diplatinum silicide (Pt2Si) (No. 139), (1 0 0) slab, 15.8 Å thick slab, relaxed (1×1) surface cell, cleaved between planes 1.97 Å apart, both surfaces terminated by Pt and Si, topmost Si atom / r²SCAN / z − z_bulk (z along the outward surface normal): 0.07 Å / in-plane shift Δr_∥ from the bulk lattice site: 0.00 Å / Bader charge: 1.36 e / minimum Si-Pt distance: 2.404 Å
nickel disilicide (NiSi2), close-packed B-type step (triangular microfacet) on the (111) surface, fluorite structure, unreconstructed, terrace ending in a whole Si-Ni-Si layer, one layer high, from the vicinal (221) surface with terraces 11.0 Å wide, second lowest-energy edge termination in PBEsol at midway chemical potentials, whose least coordinated atom is Ni with 4 neighbours, with 1 fewer Si atom per period than the crystal and its terraces would have, for the Ni atom with 6 neighbours within 2.80 Å / GGA-PBEsol / z − z_bulk (z along the outward normal of the vicinal surface): -0.11 Å / average bond length change relative to bulk: -1.9 % / ε_d − E_F (occupied states only): -2.88 eV
cobalt metal (Co) (No. 194), loosely packed step along the [1-100] direction on the (0001) facet, average over 6-fold coordinated Co atoms (neighbors within 2.92 Å) and both alternating single-layer steps on the unreconstructed stepped (11-28) surface with 4.9 Å wide terraces / GGA-PBEsol / z − z_bulk (z along the outward normal of the vicinal surface): -0.13 Å / average bond length change relative to bulk: -2.8 % / ε_d − E_F (occupied states only): -2.05 eV / site-resolved magnetic moment: 1.89 Bohr magnetons
CoSi2, B step (close-packed, with a triangular microfacet) on the (111) surface, fluorite structure, unreconstructed, terrace ending in a whole Si-Co-Si layer, one layer high, from the vicinal (110) surface with terraces 4.3 Å wide, second lowest-energy edge termination in PBEsol at midway chemical potentials, whose least coordinated atom is Si with 3 neighbours, with 1 more Si atom per period than the crystal and its terraces would have, for the Si atom with 7 neighbours within 2.76 Å / GGA-PBEsol / z − z_bulk (z along the outward normal of the vicinal surface): -0.01 Å / average bond length change relative to bulk: 0.2 %
rhodium aluminide (RhAl) (No. 221), (1 1 1) slab, Rh termination, Al site 2.39 Å deeper than the outermost atom, 15.5 Å slab with Al-terminated back face, cleaved at a 0.86 Å interplanar gap, geometry optimized with 1×1 periodicity / r²SCAN / z − z_bulk (z along the outward surface normal): 0.01 Å / in-plane shift Δr_∥ from the bulk lattice site: 0.00 Å / Bader charge: 2.10 e / minimum Al-Rh distance: 2.387 Å
Al3Sc, B step (close-packed, with a triangular microfacet) on the (111) surface, L12 structure, unreconstructed, one layer high, from the vicinal (332) surface with terraces 13.3 Å wide, lowest-energy edge termination in PBEsol at midway chemical potentials, whose least coordinated atom is Al with 7 neighbours, with 0.33 fewer Sc atoms per period than the crystal and its terraces would have, for the Sc atom with 11 neighbours within 3.46 Å / GGA-PBEsol / z − z_bulk (z along the outward normal of the vicinal surface): -0.04 Å / average bond length change relative to bulk: 0.2 % / ε_d − E_F (occupied states only): -1.59 eV
copper (Cu) (No. 225), step running along the [1-10] direction on the (110) facet, vicinal (9 9 -1), 16.1 Å terraces, step height 1 ML, no reconstruction, avg. over Cu sites with CN = 11 for r_cut = 3.03 Å / GGA-PBEsol / z − z_bulk (z along the outward normal of the vicinal surface): 0.04 Å / average bond length change relative to bulk: -0.4 % / ε_d − E_F (occupied states only): -2.81 eV
titanium(III) nitride (TiN) (No. 225), step running along the [011] direction on the (100) facet, 1 ML step without reconstruction, from vicinal (9 -1 1) (w_terrace = 13.4 Å), most stable step-edge termination at mid-range μ in PBEsol, CN_min = 3 (N), ΔN_N = +0.5 per period referenced to bulk and terraces, site average over 5-coordinate Ti, neighbour cutoff 2.53 Å / GGA-PBEsol / z − z_bulk (z along the outward normal of the vicinal surface): -0.13 Å / average bond length change relative to bulk: -2.2 % / ε_d − E_F (occupied states only): -3.63 eV
NiAl (Pm-3m), step along [010] on the Al-ended (100) surface, unreconstructed, one layer high, from the vicinal (301) surface with terraces 8.6 Å wide, second lowest-energy edge termination in PBEsol at midway chemical potentials, whose least coordinated atom is Al with 6 neighbours, with 0.5 more Al atoms per period than the crystal and its terraces would have, mean over the Al atoms with 9 neighbours within 2.98 Å / GGA-PBEsol / z − z_bulk (z along the outward normal of the vicinal surface): 0.06 Å / average bond length change relative to bulk: 2.0 %
Pt (Fm-3m), kink in the B step (close-packed, with a triangular microfacet) on the (111) surface, unreconstructed, from the vicinal (17 19 9) surface with kinks 12.5 Å apart and terraces 8.0 Å wide, for the Pt atom with 10 neighbours within 3.32 Å / GGA-PBEsol / z − z_bulk (z along the outward normal of the vicinal surface): 0.19 Å / average bond length change relative to bulk: 0.5 % / ε_d − E_F (occupied states only): -2.88 eV
elemental ruthenium (Ru) (No. 194), step running along the [-12-10] direction on the (10-10) facet, single-height step modelled by the stepped (20-21) surface without reconstruction, terraces 8.5 Å across ending in two closely spaced planes, edge termination most favoured by PBEsol, whose most undercoordinated atom is 8-coordinate Ru, averaged across the 8-coordinate Ru atoms counting neighbours out to 3.15 Å / GGA-PBEsol / z − z_bulk (z along the outward normal of the vicinal surface): -0.11 Å / average bond length change relative to bulk: -1.6 % / ε_d − E_F (occupied states only): -2.65 eV
tantalum trialuminide (TaAl3) (No. 139), (1 1 0) slab, D022 structure, 16.3 Å slab, relaxed in the 1×1 cell, cut between atomic planes 1.36 Å apart, with Al outermost on one side and Ta and Al on the other, on the side cut with Ta and Al outermost, for the outermost Al atom / r²SCAN / z − z_bulk (z along the outward surface normal): 1.38 Å / in-plane shift Δr_∥ from the bulk lattice site: 2.52 Å / Bader charge: 0.20 e / closest Al–Al separation: 2.645 Å